Simulation summary

Q: What does r²SCAN give for Pb3(SeO3)2Cl2 (space group C2/c, #15)?
A: The elastic constant C46 is 0.2 GPa.

Task: estimate the r²SCAN result for the magnesium palladium silicide MgPd6Si4 (space group P-6m2, #187).
Answer: bulk modulus B 165 GPa

Q: What does r²SCAN give for the lanthanum zirconium nitride La4ZrN5 (space group I4, #79)?
A: The mean La Bader volume is 19.9 Å^3, the mean Zr Bader volume is 12.6 Å^3 and the mean N Bader volume is 16.0 Å^3.

Task: estimate the r²SCAN result for intermetallic Mg8NiAu2 (space group C2/m, #12).
Answer: resistivity–mean free path product along the worst axis 15.7 ×10⁻¹⁶ Ω m²

Task: estimate the r²SCAN result for the calcium nickel arsenide CaNiAs (space group P63/mmc, #194).
Answer: real part of the relative permittivity at 633 nm -1.9 and imaginary part of the dielectric constant at a wavelength of 633 nm 5.0

Q: What does r²SCAN + SOC give for C7H5ClN4 (space group P-1, #2)?
A: The valence-band spin splitting Δv is 0.00 meV, the spin-splitting coefficient αVB is 0.00 eV Å, the spin splitting ΔCB is 0.00 meV and the conduction band spin splitting parameter αc is 0.00 eV Å.

Task: estimate the r²SCAN+rVV10 result for the cesium yttrium copper bromide CsYCuBr5 (space group C2/c, #15).
Answer: Cu–Br nearest-neighbor distance 2.44 angstrom, Y–Br nearest-neighbor distance 2.76 angstrom and Cs–Br nearest-neighbor distance 3.46 angstrom

Task: estimate the r²SCAN result for Ba2Sr2Mg (space group I4/mmm).
Answer: magnetic moment per atom 0.10 μB per atom

Task: estimate the r²SCAN result for intermetallic ScHfNb (space group P4/nmm, #129).
Answer: interband imaginary permittivity ε″ at 0.5 eV 83, interband imaginary permittivity ε″ at 0.75 eV 69, interband imaginary permittivity ε″ at 1 eV 47, interband imaginary permittivity ε″ at 1.25 eV 32, interband imaginary permittivity ε″ at 1.5 eV 22 and interband imaginary permittivity ε″ at 2 eV 14

Q: What does r²SCAN+rVV10 give for HgAl2Po4 (space group I-4, #82)?
A: The energy separation between the two highest valence bands is 0.00 eV.

Task: estimate the r²SCAN result for SrAu6In2Al2 (space group C2/m).
Answer: volume-specific absorption cross-section σ_abs/V of a small sphere in H₂O (400–700 nm) 16 μm²/μm³ and volume-specific absorption cross-section σ_abs/V of a small sphere in H₂O (700–1350 nm) 3.4 μm²/μm³

Q: What does r²SCAN+rVV10 give for RbAuI2Cl2 (space group P21/c, #14)?
A: The Au–Cl nearest-neighbor distance is 2.31 angstrom, the Au–I nearest-neighbor distance is 2.64 angstrom and the Rb–Cl nearest-neighbor distance is 3.36 angstrom.

Task: estimate the r²SCAN result for Mg4Zn2Ga5 (space group P2/m).
Answer: Zn-site Vzz 4.72 ×10²¹ V/m², zinc electric field gradient (EFG) asymmetry parameter 0.31, modulus of the zinc nuclear quadrupole coupling e²Qq/h 13.9 MHz and highest ν_NQR(Zn) 4.11 MHz

Q: What does r²SCAN+rVV10 give for CaGeBi (space group Cmcm, #63)?
A: The volume-specific absorption cross-section σ_abs/V of a small sphere in H₂O (400–700 nm) is 19 μm²/μm³ and the volume-specific absorption cross-section σ_abs/V of a small sphere in H₂O (700–1350 nm) is 5.1 μm²/μm³.

Task: estimate the r²SCAN result for the calcium magnesium platinum silicide Ca2MgPt4Si3 (space group P-4m2, #115).
Answer: CIELAB lightness L* 80, CIE a* 0.00, b* 8 and CIE 1976 a,b chroma 8

Task: estimate the r²SCAN result for intermetallic Ba3Pt2Sn3 (space group Cmcm, #63).
Answer: interband imaginary permittivity ε″ at 0.5 eV 42, interband imaginary permittivity ε″ at 0.75 eV 30, interband imaginary permittivity ε″ at 1 eV 24, interband imaginary permittivity ε″ at 1.25 eV 14, interband imaginary permittivity ε″ at 1.5 eV 14 and interband imaginary permittivity ε″ at 2 eV 11

Q: What does r²SCAN give for the silver copper scandium fluoride AgCuScF6 (space group C2/c, #15)?
A: The convex hull distance ΔE_hull is 60 meV per atom, the cohesive energy is 4.49 eV/atom and the ρ is 4.24 g/cc.

Task: estimate the HSE result for Cs2ReBrCl5 (space group I4mm).
Answer: computed E_gap 3.02 eV

Q: What does r²SCAN give for CeIr3Si2 (space group Imma)?
A: The mean Ce Bader volume is 18.8 Å^3, the mean Ir Bader volume is 20.1 Å^3 and the mean Si Bader volume is 9.5 Å^3.

Task: estimate the r²SCAN result for intermetallic Pd6CuZn2 (space group Fmmm, #69).
Answer: N_4d(EF) of Pd in states/(eV·Pd atom) 0.38, N_3d(EF) of Cu in states/(eV·Cu atom) 0.21 and N_3d(EF) of Zn in states/(eV·Zn atom) 0.006

Task: estimate the r²SCAN+U result for the gadolinium nickel oxide GdNiO2 (space group C2/m, #12).
Answer: magnetic moment per atom 0.00 μB per atom

Task: estimate the r²SCAN result for intermetallic NiPt12Cu3 (space group P4/mmm, #123).
Answer: N(EF) including spin-orbit coupling 0.83 per eV per atom and atomization energy per atom with SOC 4.99 eV/atom

Task: estimate the r²SCAN result for intermetallic BaPtAuAl5 (space group Imm2, #44).
Answer: real part of the relative permittivity at 633 nm 2.5 and imaginary part of the dielectric constant at a wavelength of 633 nm 20

Q: What does r²SCAN give for intermetallic Y3FeGa3Sn2 (space group P-62m, #189)?
A: The 4p orbital population per Ga atom (occupied states) is 2.2, the EF-referenced center of mass of the occupied Ga 4p partial DOS is -3.20 eV, the 5s orbital population per Sn atom (occupied states) is 1.3, the EF-referenced center of mass of the occupied Sn 5s partial DOS is -7.75 eV, the 5p orbital population per Sn atom (occupied states) is 2.9 and the EF-referenced center of mass of the occupied Sn 5p partial DOS is -2.51 eV.